DFT results

r²SCAN+rVV10 predicts that a surface Hf atom (bonded to 6 O and N, and to F of the adsorbate; 1.5 Å below the adsorbate-free surface's top heavy atom) beside intact adsorbed BF3 on aminated (001) surface of monoclinic HfO2 with 3.8 bridging NH2 and 3.8 bridging OH groups per nm² (adsorbate coverage of 0.95 per nm²) (remark: the surface is metastable, as it has a lower form) has a shortest bond length Hf-O of 2.04 Å, a longest bond length Hf-O of 2.30 Å, a bond length Hf-N of 2.31 Å and a bond length Hf-F (to the adsorbate) of 2.46 Å.